With HSE, we obtain for a (001) slab of V2TiO5 (space group #63) (4.9 Å thick film) a surface energy σ of 1.25 J/m^2.

Calculations on a (110) slab of Sc4Rh3Cu (space group #123) (6.7 Å thick film) with r2SCAN+SOC (remark: doubtful: it includes the strain energy of another functional's geometry) yield a surface energy σ of 1.63 J/m^2.

Calculations on the (110) surface of MoRhPt (space group I4mm) (7.7 Å film) with r2SCAN+SOC yield a surface energy σ of 2.72 J/m^2.

With DFT-LDA, we obtain for the (100) surface of Cd4ZnS4Te (space group I-4m2) (4.1 Å film) (remark: doubtful: it includes the strain energy of another functional's geometry) a surface energy σ of 0.40 J/m^2.

Calculations on the (110) surface of Fr2Se3 (space group Cmc21) (13.0 Å film) with r2SCAN+D3(BJ) yield a surface energy σ of 0.22 J/m^2.

Calculations on a (11-20) slab of CoCu3Al6 (space group #156) (6.1 Å thick film) with HISS (remark: doubtful: it includes the strain energy of another functional's geometry) yield a surface energy σ of 1.52 J/m^2.

With r²SCAN, we obtain for a (10-10) slab of D019 Ti3Sn (space group #194) (15.2 Å thick film) a surface energy σ of 1.66 J/m^2.

Calculations on the (11-20) surface of In2Ga2N3As (space group P3m1) (8.9 Å film) with vdW-DF3-opt1 (remark: doubtful: it includes the strain energy of another functional's geometry) yield a surface energy σ of 0.83 J/m^2.

With PET-MAD-S 1.6 (machine-learned potential), we obtain for a (10-10) slab of hP6-tungsten diboride (5.0 Å thick film) (remark: doubtful) a surface energy σ of 2.96 J/m^2.

With HSE, we obtain for the (010) surface of Bi2InO4F (space group C2/m) (8.5 Å film) a surface energy σ of 0.82 J/m^2.

With r²SCAN, we obtain for a (110) slab of ZrRuCoGa (space group #216) (4.3 Å thick film) a surface energy σ of 1.96 J/m^2.

Calculations on a (010) slab of Ba2Zn2PAsO (space group #8) (10.1 Å thick film) with GGA-PBEsol yield a surface energy σ of 0.85 J/m^2.

With HSE, we obtain for the (100) surface of CdHgS2 (space group P-4m2) (10.4 Å film) a surface energy σ of 0.31 J/m^2.

With GGA-PBEsol, we obtain for a (001) slab of TiPd4Ni3Ge4 (space group #111) (19.2 Å thick film) a surface energy σ of 0.95 J/m^2.

With HSE, we obtain for a (010) slab of Al5P4As (space group #8) (5.8 Å thick film) a surface energy σ of 1.01 J/m^2.

With optB88-vdW, we obtain for a (101) slab of Hf4CuGa (space group #124) (6.1 Å thick film) (remark: doubtful: it includes the strain energy of another functional's geometry) a surface energy σ of 1.96 J/m^2.

With r²SCAN, we obtain for a (110) slab of Au2GaSb (space group #122) (8.0 Å thick film) (remark: doubtful: it includes the strain energy of another functional's geometry) a surface energy σ of 0.46 J/m^2.

Calculations on a (010) slab of MgCd3S2Te2 (space group #8) (6.5 Å thick film) with PET-MAD-S 1.6+D3(BJ) (machine-learned potential) yield a surface energy σ of 0.51 J/m^2.

Calculations on the (010) surface of Mn2Fe5 (space group P-1) (10.6 Å film) with HSE (remark: doubtful: it includes the strain energy of another functional's geometry) yield a surface energy σ of 1.74 J/m^2.

With PET-MAD-S 1.6 (machine-learned potential), we obtain for a (10-10) slab of Cs3F2Cl (space group #164) (11.4 Å thick film) a surface energy σ of 0.37 J/m^2.

Calculations on a (010) slab of MoPtPd (space group #44) (9.8 Å thick film) with GGA-PBEsol yield a surface energy σ of 2.96 J/m^2.

Calculations on the (10-10) surface of TiNbGe (space group P-62m) (11.9 Å film) with MACE-MPA-0 (machine-learned potential) yield a surface energy σ of 2.13 J/m^2.

Calculations on a (11-20) slab of CoNi2Cu (space group #166) (3.7 Å thick film) with BEEF-vdW (remark: doubtful: it includes the strain energy of another functional's geometry) yield a surface energy σ of 2.08 J/m^2.

Calculations on a (100) slab of In4GaP5 (space group #119) (6.1 Å thick film) with r2SCAN+D3(BJ) yield a surface energy σ of 0.93 J/m^2.

With DFT-LDA, we obtain for the (11-20) surface of SrZnSi (space group P63/mmc) (8.5 Å film) (remark: doubtful: it includes the strain energy of another functional's geometry) a surface energy σ of 1.16 J/m^2.

Calculations on the (110) surface of Pt2Au (space group I4/mmm) (4.0 Å film) with r2SCAN+SOC (remark: doubtful: it includes the strain energy of another functional's geometry) yield a surface energy σ of 1.79 J/m^2.

Calculations on a (11-20) slab of In5As2Sb3 (space group #166) (4.1 Å thick film) with HISS (remark: doubtful: it includes the strain energy of another functional's geometry) yield a surface energy σ of 0.23 J/m^2.

With GGA-PBEsol, we obtain for a (100) slab of Mg5Sb (space group #65) (4.4 Å thick film) a surface energy σ of 0.70 J/m^2.

Calculations on a (110) slab of CoNiSi (space group #62) (5.9 Å thick film) with HSE03 (remark: doubtful: it includes the strain energy of another functional's geometry) yield a surface energy σ of 1.11 J/m^2.

Calculations on a (001) slab of ullmannite-type IrSbSe (12.4 Å thick film) with r²SCAN yield a surface energy σ of 1.19 J/m^2.

With HSE12s, we obtain for a (11-20) slab of RhPt3 (space group #166) (8.2 Å thick film) (remark: doubtful: it includes the strain energy of another functional's geometry) a surface energy σ of 2.16 J/m^2.

Calculations on a (100) slab of ZrTaRu (space group #107) (11.1 Å thick film) with DFT-LDA (remark: doubtful: it includes the strain energy of another functional's geometry) yield a surface energy σ of 3.08 J/m^2.